Relaxed structures from a DFT study of these cases:
- an N vacancy with added 2 H near the interface of SiO2 on GaN(1-100)
- an N vacancy near the interface of SiO2 on GaN(1-100)

They can include metastable forms and reference structures, such as a clean host or a free molecule. Learned potentials proposed many of the starting structures, and made any amorphous part.

A periodic cell (Ga80H6N79O70Si35, charge +5), relaxed in r2SCAN:
270
Lattice="12.7344 0 0 0 10.3688 0 -0.7418 0.9081 25.2844" pbc="T T T"
N 10.875 4.705 0.481
Ga 10.888 2.729 0.598
Ga 1.389 2.787 0.625
N 1.377 4.741 0.636
N 4.569 4.821 0.586
Ga 10.925 7.937 0.624
Ga 1.386 8.034 0.595
N 10.839 9.891 0.621
N 1.449 10.018 0.566
Ga 4.583 2.867 0.749
N 7.711 4.617 0.701
Ga 4.538 8.042 0.736
Ga 7.733 8.003 0.662
N 4.609 9.998 0.786
Ga 7.72 2.693 0.907
N 7.688 9.962 0.879
Ga 12.512 0.238 1.45
N 12.505 2.185 1.549
Ga 12.482 5.428 1.46
Ga 2.961 5.472 1.535
Ga 2.976 0.276 1.64
N 2.966 2.226 1.638
Ga 6.151 5.422 1.615
Ga 9.32 5.37 1.559
N 9.338 7.314 1.613
N 2.92 7.411 1.642
N 6.145 7.362 1.645
N 12.537 7.378 1.573
Ga 9.328 0.208 1.69
N 9.385 2.151 1.716
Ga 6.134 0.258 1.788
N 6.098 2.197 1.798
N 12.495 4.792 3.344
Ga 12.501 2.831 3.372
Ga 2.953 2.86 3.442
N 2.958 4.814 3.398
N 9.331 4.78 3.429
Ga 9.337 7.985 3.429
Ga 12.517 8.022 3.387
N 12.512 9.982 3.352
Ga 9.353 2.829 3.491
N 6.137 4.805 3.47
Ga 2.934 8.032 3.45
Ga 6.144 8.008 3.464
N 9.336 9.938 3.51
N 2.952 9.987 3.468
Ga 6.132 2.858 3.556
N 6.135 9.953 3.58
Ga 10.948 0.243 4.327
Ga 1.34 0.266 4.31
Ga 1.346 5.445 4.283
Ga 7.745 5.437 4.346
Ga 10.935 5.437 4.303
Ga 4.53 5.455 4.339
Ga 7.75 0.243 4.401
Ga 4.527 0.262 4.397
N 1.346 2.218 4.353
N 4.52 2.213 4.425
N 7.755 2.198 4.429
N 10.951 2.195 4.392
N 1.344 7.394 4.386
N 4.53 7.398 4.394
N 7.746 7.38 4.396
N 10.944 7.384 4.374
Ga 1.351 2.866 6.158
Ga 4.537 2.869 6.211
Ga 7.741 2.86 6.219
Ga 10.925 2.862 6.185
N 1.352 4.819 6.171
N 4.541 4.82 6.209
N 7.738 4.812 6.218
N 10.923 4.815 6.189
Ga 4.538 8.047 6.199
Ga 7.735 8.042 6.198
Ga 10.935 8.044 6.18
Ga 1.355 8.05 6.188
N 1.35 10.002 6.191
N 4.533 9.993 6.246
N 10.929 9.994 6.21
N 7.737 9.988 6.258
Ga 2.938 0.282 7.082
Ga 6.131 0.276 7.107
Ga 9.336 0.28 7.088
Ga 12.51 0.282 7.082
N 2.934 2.231 7.122
N 6.141 2.229 7.146
N 12.505 2.23 7.138
Ga 2.941 5.467 7.067
Ga 6.136 5.465 7.083
Ga 9.335 5.461 7.075
Ga 12.509 5.47 7.068
N 9.347 7.409 7.14
N 9.339 2.23 7.164
N 2.937 7.416 7.159
N 6.134 7.413 7.151
N 12.516 7.418 7.19
Ga -0.235 2.895 8.918
Ga 2.962 2.892 8.903
Ga 6.138 2.889 8.937
N 2.945 4.844 8.946
Ga 6.121 8.076 8.947
Ga 9.324 8.08 8.92
Ga 9.304 2.891 8.957
N 6.134 4.842 8.963
N 9.328 4.842 8.977
N -0.23 4.85 8.971
Ga -0.203 8.085 8.988
Ga 2.965 8.077 8.954
N -0.233 10.028 8.984
N 2.949 10.017 8.957
N 6.123 10.019 8.973
N 9.316 10.025 8.98
N 1.353 2.24 9.844
Ga 1.374 5.516 9.811
Ga 4.538 5.497 9.83
Ga 7.716 5.48 9.82
Ga 10.916 5.494 9.809
Ga 1.386 10.662 9.809
Ga 7.701 10.693 9.834
Ga 10.897 10.694 9.794
N 4.546 2.249 9.861
N 7.719 2.275 9.94
N 10.913 2.269 9.925
N 4.523 7.447 9.945
N 7.756 7.428 9.877
Ga 4.533 10.665 9.858
N 10.928 7.439 9.964
N 1.386 7.459 10.027
Ga 1.435 2.946 11.578
Ga 4.553 2.911 11.64
Ga 7.688 8.146 11.624
Ga 10.86 2.92 11.709
N 1.374 4.901 11.674
N 4.541 4.869 11.669
N 7.733 4.853 11.745
Ga 10.812 8.158 11.696
N 1.378 10.011 11.745
N 4.491 10.043 11.707
N 7.69 10.067 11.679
Ga 7.665 2.894 11.767
N 10.881 4.884 11.784
Ga 1.577 8.111 11.825
Ga 4.555 8.111 11.76
N 10.903 10.054 11.75
Ga -0.209 10.773 12.291
Ga 9.27 5.634 12.434
N 2.947 2.31 12.538
Ga -0.195 5.341 12.549
N -0.19 2.282 12.597
N 9.305 2.255 12.646
Ga 2.996 5.498 12.627
Ga 6.1 5.466 12.631
N 6.19 7.415 12.577
Ga 9.248 10.698 12.599
N 6.082 2.23 12.743
Ga 6.081 10.637 12.659
Ga 2.979 10.709 12.735
O -0.221 7.34 12.76
N 9.338 7.517 12.78
N 3.007 7.455 13.043
H 9.307 2.512 13.634
H -0.204 7.6 13.7
O 2.771 4.555 14.136
Si 2.907 2.974 14.165
O 6.088 4.521 14.184
Si 6.187 8.032 14.223
O 5.979 9.613 14.173
O 9.159 9.886 14.204
H 2.789 10.356 14.201
Si 0.035 2.69 14.263
O -0.268 4.37 14.255
Si 5.793 2.958 14.351
Si 9.015 8.319 14.368
O 1.509 2.385 14.79
O 4.291 2.518 14.834
H 11.662 4.656 14.773
O 5.035 7.083 14.851
Si 3.478 7.562 14.869
O 7.629 7.664 14.873
O 11.643 1.936 15.123
O 10.31 5.29 15.328
O 6.718 2.3 15.47
O 10.088 7.932 15.514
O 3.631 8.98 15.66
O 2.58 6.579 15.79
Si 10.719 6.665 16.177
O -0.475 6.921 16.373
O 8.251 4.027 16.566
Si 9.735 4.463 16.692
Si 11.557 1.964 16.769
Si 7.365 2.659 16.893
O 8.283 1.378 17.129
O 10.801 3.385 17.072
O 0.299 2.127 17.323
Si 3.924 9.127 17.285
O 10.747 0.739 17.379
Si 2.778 6.365 17.431
O 10.012 5.918 17.563
O 0.487 9.068 17.612
O 2.828 10.239 17.72
Si 0.117 7.52 17.822
O 3.408 4.971 17.919
O 3.7 7.616 17.856
O 5.33 9.553 17.965
O 1.305 6.493 18.113
Si 9.346 0.89 18.227
O 6.505 3.086 18.153
Si 1.538 9.853 18.609
O 11.579 7.437 18.825
O 8.952 9.845 18.815
Si 0.606 2.263 18.937
O 1.755 3.324 19.083
Si 3.178 4.024 19.248
Si 10.274 6.596 19.221
O 9.488 2.097 19.296
O 0.969 0.762 19.384
O 4.293 2.876 19.369
O 8.915 7.375 19.417
Si 5.855 2.554 19.558
Si 5.619 9.845 19.576
O 6.158 0.988 19.667
O 12.013 2.782 19.671
O 1.934 8.719 19.657
Si 8.47 8.848 19.996
O 6.86 8.92 20.115
O 10.587 5.439 20.238
Si 10.69 2.209 20.409
O 4.248 9.737 20.442
O 3.123 4.868 20.602
O 10.987 11.067 20.821
O 6.504 3.229 20.867
Si 3.005 8.759 20.881
O 3.711 7.349 21.015
O 5.589 5.633 21.149
O 8.284 5.083 21.274
O 9.373 9.075 21.315
O 10.22 3.24 21.546
Si 4.015 5.867 21.491
Si 6.763 4.631 21.632
Si 9.846 4.811 21.582
O 12.038 8.855 21.823
Si 10.734 9.828 21.838
O 2.054 9.098 22.113
Si 0.589 9.218 22.801
O 10.419 5.531 22.913
O 3.558 5.713 23.044
O 0.319 10.811 23.074
O 6.686 4.642 23.238
O 10.555 10.488 23.28
O 2.621 0.872 23.801
O 8.21 11.018 23.79
O 8.295 6.568 23.912
O 5.423 11.048 23.85
O 5.64 6.828 24.099
Si 1.083 1.261 24.215
Si 9.886 6.421 24.18
O 0.572 8.368 24.162
Si 9.726 1.054 24.269
O 0.752 2.821 24.316
Si 6.906 5.865 24.264
Si 4.046 6.592 24.313
O 10.448 7.899 24.349
O 10.045 2.624 24.357
H 7.082 8.702 24.443
Si 6.855 1.14 24.513
Si 4.024 1.287 24.455
O 4.075 2.882 24.496
O 3.455 8.062 24.462
O 6.962 2.709 24.648
H 0.654 6.007 24.96

A periodic cell (Ga80H6N79O70Si35, charge +5), relaxed in r2SCAN:
270
Lattice="12.7344 0 0 0 10.3688 0 -0.7418 0.9081 25.2844" pbc="T T T"
N 10.861 4.707 0.461
Ga 10.882 2.73 0.595
Ga 1.384 2.786 0.626
N 1.37 4.742 0.633
N 4.556 4.834 0.584
Ga 10.913 7.933 0.618
Ga 1.38 8.035 0.602
N 10.833 9.89 0.609
N 1.446 10.017 0.554
Ga 4.575 2.872 0.75
N 7.694 4.621 0.686
Ga 7.725 8.011 0.658
Ga 4.531 8.056 0.748
N 4.603 10.009 0.779
Ga 7.714 2.697 0.908
N 7.681 9.975 0.866
Ga 12.505 0.238 1.453
N 12.499 2.186 1.541
Ga 12.472 5.424 1.459
Ga 2.948 5.472 1.548
Ga 2.971 0.282 1.645
N 2.961 2.231 1.636
Ga 6.143 5.429 1.622
Ga 9.307 5.372 1.556
N 9.328 7.316 1.603
N 2.913 7.414 1.639
N 6.138 7.369 1.64
N 12.528 7.377 1.559
Ga 9.323 0.21 1.69
N 9.38 2.154 1.708
Ga 6.128 0.265 1.789
N 6.091 2.204 1.79
N 12.492 4.791 3.334
N 12.511 9.98 3.343
Ga 12.5 2.829 3.374
Ga 2.951 2.86 3.449
N 2.956 4.815 3.398
N 9.328 4.78 3.417
Ga 9.334 7.984 3.43
Ga 12.513 8.019 3.387
Ga 9.352 2.828 3.492
N 6.135 4.807 3.465
Ga 2.932 8.032 3.457
Ga 6.143 8.01 3.469
N 9.335 9.938 3.502
N 2.951 9.988 3.463
Ga 6.131 2.858 3.558
N 6.134 9.956 3.573
Ga 10.948 0.239 4.332
Ga 1.339 0.263 4.316
N 1.345 2.216 4.349
Ga 1.342 5.443 4.288
Ga 7.745 5.437 4.349
Ga 10.932 5.434 4.305
Ga 4.53 5.455 4.346
Ga 7.75 0.242 4.406
Ga 4.528 0.261 4.403
N 4.52 2.213 4.422
N 7.754 2.198 4.423
N 10.95 2.193 4.386
N 1.341 7.392 4.379
N 4.53 7.399 4.391
N 7.744 7.38 4.392
N 10.941 7.382 4.366
Ga 1.355 2.86 6.163
Ga 4.542 2.866 6.216
Ga 7.747 2.856 6.222
Ga 10.93 2.855 6.188
N 1.356 4.814 6.164
N 4.546 4.817 6.204
N 7.743 4.809 6.211
N 10.926 4.81 6.18
Ga 1.359 8.044 6.192
Ga 4.542 8.045 6.207
Ga 7.74 8.039 6.205
Ga 10.937 8.037 6.184
N 1.356 9.998 6.186
N 4.54 9.992 6.243
N 10.934 9.989 6.203
N 7.743 9.986 6.253
Ga 2.944 0.276 7.09
Ga 6.138 0.271 7.114
Ga 9.342 0.272 7.097
Ga 12.515 0.272 7.09
N 2.94 2.226 7.119
N 6.147 2.226 7.144
N 12.51 2.223 7.135
Ga 2.945 5.464 7.069
Ga 6.143 5.463 7.085
Ga 9.34 5.457 7.079
Ga 12.513 5.463 7.072
N 9.347 7.406 7.138
N 9.344 2.224 7.161
N 2.945 7.413 7.155
N 6.139 7.411 7.154
N 12.519 7.411 7.178
Ga -0.224 2.883 8.924
Ga 2.969 2.883 8.908
Ga 6.151 2.884 8.94
N 2.954 4.835 8.938
Ga 9.343 8.07 8.933
Ga 9.321 2.88 8.961
N -0.219 4.838 8.964
N 6.146 4.838 8.958
N 9.339 4.832 8.969
Ga -0.195 8.065 8.992
Ga 2.966 8.07 8.964
Ga 6.133 8.071 8.96
N -0.22 10.015 8.977
N 2.964 10.014 8.955
N 6.138 10.015 8.977
N 9.325 10.02 8.977
N 1.367 2.228 9.845
Ga 1.385 5.515 9.812
Ga 4.545 5.497 9.821
Ga 7.731 5.476 9.817
Ga 10.928 5.493 9.807
Ga 1.397 10.642 9.821
Ga 7.718 10.684 9.844
Ga 10.911 10.669 9.81
N 4.56 2.244 9.862
N 7.732 2.268 9.94
N 10.927 2.253 9.925
N 7.765 7.423 9.887
N 10.922 7.433 9.945
Ga 4.545 10.659 9.862
N 4.535 7.445 9.951
N 1.408 7.454 10.007
Ga 1.444 2.948 11.578
Ga 4.571 2.913 11.638
Ga 7.73 8.139 11.643
Ga 10.893 2.917 11.71
N 7.751 4.85 11.739
N 1.385 4.89 11.674
N 4.553 4.871 11.655
Ga 10.951 8.094 11.741
N 1.396 9.991 11.739
N 4.512 10.046 11.715
N 10.927 10.023 11.738
N 7.711 10.063 11.695
Ga 7.696 2.889 11.766
N 10.903 4.869 11.777
Ga 4.549 8.113 11.769
Ga 1.456 8.062 11.87
Ga -0.193 10.739 12.299
Ga 9.298 5.632 12.415
N 2.967 2.311 12.541
Ga -0.182 5.475 12.513
N 9.333 2.235 12.642
N -0.164 2.252 12.594
Ga 3.001 5.492 12.612
Ga 6.116 5.487 12.597
O -0.206 7.351 12.575
N 6.203 7.431 12.592
Ga 9.293 10.668 12.599
Ga 6.101 10.643 12.666
Ga 2.98 10.697 12.716
N 6.108 2.246 12.755
N 9.377 7.504 12.79
N 3.016 7.446 13.06
H 9.328 2.496 13.629
O 2.816 4.562 14.143
Si 0.071 2.691 14.239
Si 2.943 2.977 14.161
O -0.263 4.357 14.233
O 6.053 4.582 14.168
Si 6.224 8.053 14.234
O 5.996 9.635 14.197
O 9.235 9.866 14.22
H 2.797 10.386 14.192
Si 5.817 3.012 14.34
Si 9.084 8.297 14.381
H 11.62 4.587 14.682
O 1.54 2.415 14.811
O 4.332 2.529 14.848
Si 3.482 7.556 14.838
O 5.057 7.148 14.911
O 7.669 7.69 14.884
O 11.713 1.906 15.131
O 10.271 5.231 15.341
O 6.812 2.474 15.468
O 10.134 7.898 15.565
O 3.554 8.982 15.662
O 2.633 6.559 15.833
O -0.308 6.838 15.878
Si 10.875 6.614 16.047
H 0.425 6.26 16.118
Si 11.585 1.914 16.756
Si 9.832 4.476 16.772
Si 7.392 2.718 16.936
O 8.326 4.094 16.864
O 8.273 1.398 17.102
O 10.902 3.369 17.078
Si 3.915 9.176 17.241
O 10.726 0.718 17.356
O 0.305 1.971 17.416
Si 2.799 6.427 17.463
O 10.332 5.947 17.569
O 0.387 9.25 17.71
O 2.856 10.318 17.742
O 3.622 7.727 17.93
O 5.33 9.589 17.912
O 3.433 5.085 18.061
O 1.258 6.586 18.054
Si 9.33 0.901 18.191
O 6.438 2.99 18.169
Si 1.507 10.112 18.547
Si 0.484 7.878 18.601
O 8.9 9.881 18.805
Si 0.58 2.351 18.995
O 1.637 3.519 18.996
O 11.748 7.488 19.087
O 4.159 2.752 19.213
Si 10.391 6.62 19.22
O 9.477 2.112 19.259
Si 3.144 3.994 19.258
O 9.017 7.404 19.32
O 1.146 0.926 19.545
Si 5.724 2.502 19.545
Si 5.585 9.775 19.54
O 1.651 8.719 19.575
O 11.981 2.808 19.732
O 5.997 0.937 19.796
Si 8.469 8.828 19.943
O 6.844 8.858 20.045
O 10.552 5.419 20.222
O 4.152 9.491 20.318
Si 10.631 2.212 20.413
O 3.195 4.578 20.744
O 6.286 3.303 20.824
O 3.297 7.095 20.791
Si 2.889 8.614 20.823
O 10.944 11.063 20.796
O 8.202 5.075 21.208
O 5.519 5.762 21.165
O 9.338 9.059 21.287
O 10.122 3.235 21.536
Si 3.926 5.789 21.502
Si 6.668 4.681 21.595
Si 9.766 4.813 21.555
O 12.008 8.868 21.799
Si 10.685 9.828 21.825
O 1.979 9.065 22.022
Si 0.541 9.231 22.803
O 10.355 5.537 22.874
O 3.49 5.778 23.052
O 0.315 10.823 23.056
O 6.624 4.658 23.2
O 10.535 10.494 23.26
O 2.617 0.858 23.781
O 8.2 11.035 23.776
O 5.415 11.068 23.837
O 8.262 6.557 23.885
O 5.614 6.834 24.083
O 0.564 8.378 24.149
Si 1.085 1.262 24.215
Si 9.852 6.42 24.167
Si 9.715 1.06 24.269
O 10.048 2.627 24.346
O 0.759 2.823 24.308
Si 6.874 5.863 24.253
Si 4.026 6.62 24.333
O 10.415 7.901 24.324
H 7.069 8.707 24.437
Si 6.846 1.159 24.508
Si 4.013 1.294 24.451
O 4.045 2.891 24.486
O 3.446 8.098 24.453
O 6.956 2.731 24.634
H 0.65 6.005 24.957

A periodic cell (Ga80H6N79O70Si35, charge +5), relaxed in r2SCAN:
270
Lattice="12.7344 0 0 0 10.3688 0 -0.7418 0.9081 25.2844" pbc="T T T"
N 10.86 4.7 0.463
Ga 10.885 2.722 0.596
Ga 1.388 2.783 0.633
N 1.373 4.738 0.637
N 4.558 4.831 0.586
Ga 10.916 7.925 0.616
Ga 1.385 8.031 0.604
N 10.837 9.883 0.606
N 1.45 10.014 0.558
N 7.693 4.617 0.687
Ga 7.727 8.007 0.662
Ga 4.578 2.869 0.754
Ga 4.534 8.052 0.752
N 4.606 10.006 0.783
Ga 7.717 2.693 0.912
N 7.684 9.971 0.868
Ga 12.508 0.233 1.457
N 12.502 2.181 1.544
Ga 12.475 5.419 1.462
N 2.965 2.227 1.64
Ga 6.144 5.425 1.627
Ga 9.308 5.367 1.56
Ga 2.951 5.469 1.554
N 9.331 7.311 1.605
N 2.916 7.411 1.642
N 6.141 7.366 1.644
N 12.531 7.372 1.558
Ga 9.327 0.204 1.693
Ga 2.975 0.278 1.651
N 9.383 2.149 1.71
Ga 6.132 0.261 1.794
N 6.095 2.201 1.794
N 12.498 4.788 3.336
N 12.518 9.976 3.346
Ga 12.505 2.826 3.378
N 2.962 4.811 3.402
N 9.333 4.776 3.418
Ga 9.34 7.98 3.433
Ga 12.519 8.015 3.389
Ga 9.358 2.824 3.495
Ga 2.958 2.857 3.454
N 6.141 4.804 3.469
Ga 2.938 8.029 3.462
Ga 6.149 8.007 3.475
N 9.341 9.934 3.504
N 2.959 9.985 3.469
Ga 6.137 2.855 3.562
N 6.141 9.953 3.578
Ga 10.954 0.236 4.337
Ga 1.346 0.26 4.322
Ga 1.348 5.44 4.293
Ga 10.938 5.431 4.309
Ga 7.757 0.239 4.412
Ga 4.535 0.258 4.411
N 1.351 2.213 4.352
N 4.527 2.21 4.427
N 7.76 2.195 4.427
N 10.955 2.19 4.389
Ga 7.752 5.434 4.354
Ga 4.536 5.452 4.352
N 1.347 7.39 4.382
N 4.536 7.396 4.396
N 7.75 7.377 4.396
N 10.947 7.379 4.368
Ga 1.364 2.859 6.168
Ga 4.551 2.864 6.222
Ga 7.757 2.854 6.227
Ga 10.939 2.853 6.192
N 1.365 4.813 6.165
N 4.556 4.816 6.209
N 7.754 4.807 6.214
N 10.935 4.808 6.181
Ga 1.368 8.043 6.197
Ga 4.55 8.042 6.213
Ga 7.751 8.036 6.211
Ga 10.947 8.035 6.187
N 1.366 9.996 6.191
N 10.943 9.987 6.208
N 4.551 9.99 6.252
N 7.753 9.984 6.26
Ga -0.209 0.271 7.097
Ga 2.953 0.275 7.099
Ga 6.15 0.269 7.124
Ga 9.353 0.271 7.106
N 2.95 2.224 7.122
N 6.158 2.223 7.149
N 12.519 2.222 7.136
Ga 2.953 5.462 7.076
Ga 6.154 5.459 7.09
Ga 9.352 5.454 7.086
Ga 12.523 5.46 7.078
N 9.357 7.404 7.143
N 9.353 2.222 7.165
N -0.207 7.41 7.18
N 2.954 7.412 7.16
N 6.149 7.408 7.158
Ga -0.211 2.883 8.927
Ga 2.977 2.884 8.912
Ga 6.163 2.881 8.947
N 2.962 4.838 8.941
Ga 9.362 8.07 8.939
Ga 9.337 2.88 8.967
N -0.207 4.838 8.961
N 6.161 4.835 8.961
N 9.355 4.832 8.973
Ga -0.182 8.066 8.993
Ga 2.973 8.07 8.972
Ga 6.141 8.069 8.963
N -0.206 10.015 8.981
N 2.976 10.014 8.965
N 6.155 10.013 8.992
N 9.341 10.019 8.989
N 1.38 2.229 9.845
Ga 1.389 5.517 9.828
Ga 4.556 5.493 9.82
Ga 7.748 5.467 9.822
Ga 10.949 5.491 9.825
Ga 1.407 10.644 9.834
Ga 10.931 10.67 9.822
N 4.571 2.241 9.863
N 7.745 2.265 9.949
N 10.938 2.251 9.926
N 7.779 7.418 9.889
Ga 4.556 10.657 9.872
Ga 7.737 10.683 9.856
N 4.548 7.444 9.957
N 10.936 7.437 9.95
N 1.417 7.459 10.01
Ga 4.573 2.912 11.639
Ga 1.446 2.967 11.578
N 4.571 4.869 11.649
Ga 7.721 8.137 11.627
Ga 10.922 2.933 11.71
N 7.766 4.848 11.749
N 1.39 4.907 11.673
Ga 11.004 8.088 11.745
N 4.528 10.042 11.73
N 7.74 10.056 11.725
Ga 7.709 2.886 11.775
N 10.926 4.879 11.76
Ga 4.55 8.108 11.776
N 1.401 9.993 11.751
N 10.96 10.022 11.759
Ga 1.449 8.057 11.878
Ga -0.169 10.787 12.327
Ga 9.331 5.595 12.427
N 2.973 2.317 12.54
N 9.352 2.237 12.646
N -0.149 2.296 12.581
Ga -0.17 5.422 12.64
Ga 3.004 5.483 12.595
Ga 6.125 5.472 12.598
O -0.191 7.34 12.605
N 6.22 7.423 12.607
Ga 9.334 10.678 12.6
Ga 6.11 10.643 12.677
Ga 2.981 10.708 12.721
N 6.116 2.241 12.756
N 9.418 7.479 12.811
N 3.031 7.441 13.058
H 9.368 2.509 13.629
O 2.904 4.575 14.143
Si 0.064 2.858 14.226
Si 2.94 2.985 14.166
O -0.224 4.448 14.236
O 6.072 4.572 14.174
Si 6.228 8.038 14.245
O 6.056 9.625 14.215
O 9.33 9.841 14.249
H 2.812 10.395 14.198
Si 5.808 3.003 14.338
Si 9.044 8.291 14.3
O 1.53 2.454 14.801
O 4.33 2.51 14.847
Si 3.483 7.538 14.827
O 5.066 7.139 14.927
O 7.694 7.678 14.91
O 11.724 1.929 15.048
O 10.021 5.381 15.316
O 6.797 2.454 15.468
O 3.554 8.968 15.646
H 0.379 6.185 15.745
O 10.154 7.987 15.695
O 2.612 6.555 15.821
O -0.327 6.844 15.848
H 10.528 8.843 16.001
Si 10.887 6.53 16.061
Si 11.515 1.947 16.646
Si 9.705 4.497 16.702
O 10.765 3.37 16.946
O 8.213 4.113 16.903
Si 7.31 2.715 16.955
O 10.641 0.709 17.188
O 8.17 1.385 17.159
Si 3.898 9.16 17.226
O 0.19 2.015 17.392
Si 2.779 6.409 17.451
O 10.347 5.912 17.569
O 0.358 9.218 17.698
O 2.829 10.299 17.72
O 3.603 7.714 17.917
O 5.312 9.581 17.894
Si 9.314 0.892 18.15
O 3.425 5.072 18.054
O 1.251 6.564 18.067
O 6.333 2.999 18.166
Si 1.48 10.099 18.523
Si 0.484 7.853 18.608
O 8.969 9.837 18.751
O 1.605 3.517 18.946
Si 0.528 2.368 18.955
O 11.738 7.469 19.082
O 9.514 2.086 19.216
Si 10.392 6.588 19.229
O 4.099 2.732 19.267
Si 3.103 3.991 19.255
O 9.018 7.378 19.298
O 1.094 0.931 19.482
Si 5.58 9.77 19.517
Si 5.672 2.494 19.561
O 1.636 8.723 19.567
O 5.981 0.932 19.783
O 11.97 2.839 19.751
Si 8.487 8.816 19.909
O 6.864 8.869 19.997
O 10.541 5.398 20.239
O 4.154 9.481 20.302
Si 10.628 2.205 20.407
O 3.128 4.594 20.735
O 6.266 3.285 20.832
O 3.283 7.099 20.794
Si 2.885 8.619 20.817
O 10.955 11.059 20.788
O 8.176 5.067 21.204
O 5.483 5.734 21.159
O 9.349 9.053 21.254
O 10.071 3.208 21.524
Si 3.892 5.781 21.501
Si 6.643 4.668 21.598
Si 9.736 4.792 21.563
O 12.013 8.866 21.795
Si 10.69 9.824 21.816
O 1.978 9.084 22.012
Si 0.542 9.235 22.804
O 10.335 5.51 22.879
O 3.472 5.775 23.055
O 0.31 10.824 23.062
O 6.611 4.653 23.201
O 10.525 10.485 23.249
O 2.618 0.855 23.784
O 8.199 11.031 23.777
O 5.417 11.067 23.839
O 8.256 6.55 23.884
O 5.608 6.828 24.077
O 0.569 8.378 24.146
Si 1.086 1.26 24.221
Si 9.846 6.408 24.171
Si 9.716 1.053 24.268
O 10.053 2.619 24.345
O 0.762 2.821 24.313
Si 6.868 5.858 24.255
Si 4.02 6.616 24.335
O 10.414 7.889 24.32
H 7.066 8.699 24.441
Si 6.848 1.157 24.511
Si 4.014 1.291 24.456
O 4.047 2.888 24.489
O 3.445 8.096 24.455
O 6.961 2.728 24.635
H 0.655 6 24.96
